HSE run on ordered Sn0.25Si0.75 (P-4m2, tetragonal), Bi_Sn center (site 2 of 2), 1 in every 6 substituted finished: computed HOMO-LUMO energy gap ΔEHL = 0.000 eV
DSH run on LiFeSn2O6 (C2/c, monoclinic), Ru_Fe center, 1 in every 4 substituted (remark: not the ground state) finished: computed HOMO-LUMO energy gap ΔEHL = 2.723 eV, M_tot per cell = 16 Bohr magnetons, maximum site-projected spin moment = 4.381 Bohr magnetons